Compound  Space group  System  Theory  Remark  Result
zinc-blende GaP  F-43m  N on P's site next to O on P's site, charge 0, spin 1/2, about Cs symmetry  DD-PBE0 on HSE06 geometries  -  net spin on all the Ga atoms 0.57 electrons; net spin on all the N atoms 0.08 electrons; net spin on all the O atoms 0.07 electrons; net spin on all the P atoms 0.28 electrons
ZnGaInO4  P2/m  Tc dopant on a Ga site, spin-2 center with charge 0 and pseudo-Cs symmetry, Ga/Zn row-ordered model  PBEsol on HSE06 geometries  -  net spin on all the Ga atoms 0.06 electrons; net spin on all the In atoms 0.03 electrons; net spin on all the O atoms 0.85 electrons; net spin on all the Tc atoms 2.96 electrons; net spin on all the Zn atoms 0.09 electrons
MgO  Fm-3m  Ga on Mg's site next to Ga on Mg's site, charge -1, spin 1/2, about C2h symmetry  PBEsol on HSE06 geometries  this charge is never the stable one  net spin on all the Ga atoms 0.48 electrons; net spin on all the Mg atoms 0.04 electrons; net spin on all the O atoms 0.48 electrons
β-Ga2O3  -  Li dopant on a Ga site next to a Li dopant on a Ga site, S = 1/2 center of charge -1 and roughly C2 symmetry, on one Ga site coordinated by 4 O at 1.84 Å on average and another by 4 O at 1.84 Å on average  DD-PBE0 on HSE06 geometries  -  net spin on all the Ga atoms -0.02 electrons; net spin on all the Li atoms 0.00 electrons; net spin on all the O atoms 1.02 electrons
wurtzite GaN  P63mc  K dopant on a Ga site, Q = +1, S = 3/2, point group ~Cs  hybrid DFT (HSE06)  a state with opposed spins is lower; the ground state is unsure  net spin on all the Ga atoms -0.06 electrons; net spin on all the K atoms 0.11 electrons; net spin on all the N atoms 2.94 electrons
rutile SnO2  P42/mnm  Ga on Sn's site next to N on O's site, charge -1, spin 1/2, about C2v symmetry  hybrid DFT (HSE06)  -  net spin on all the Ga atoms -0.01 electrons; net spin on all the N atoms 0.94 electrons; net spin on all the O atoms 0.07 electrons; net spin on all the Sn atoms -0.01 electrons